Simulation summary

harmonic transition-state theory on rev-vdW-DF2 run on RuO3(OH)* → RuO4* + H* on Ru(10-11) (remark: this method missed its lab check on barriers; the barrier may be far too high, as the path may not begin at the reactant's lowest pose) finished: log10 of the backward rate constant in s⁻¹ (300 °C, per site at unit coverages) = 0.8